Simulation summary

When the Na_i defect in alpha-Al2O3 (R-3c) (charge state +1, free-carrier scattering neglected, directionally averaged) is calculated with HSE06 (partly with r2SCAN force constants) + T-matrix and Boltzmann transport (remark: the same calculation in r2SCAN missed its lab check on dopants that give free carriers; the defect's scattering is probably a little low), the defect density required to reduce the lattice thermal conductivity by 10% at 300 K is 6.8e+19 per cm³.

We ran r2SCAN+rVV10 on the reaction O-H* + Hf(NMe2)4 → O-Hf(NMe2)3* + HNMe2 (Hf(NMe2)4 = tetrakis(dimethylamido)hafnium) at a full inhibitor layer of 1,3-dimethylimidazol-2-ylidene (bound by IMe + H* → C5H9N2*; 0.8 per nm²) on amorphous HfO2 with 6.7 OH per 100 Å² of surface (in-plane cell area 1.19 nm²) (remark: not checked against measurements; crowded by its periodic images; one patch of a glass that a learned potential made) and found that its reaction barrier from the adsorbed state is 0.12 eV.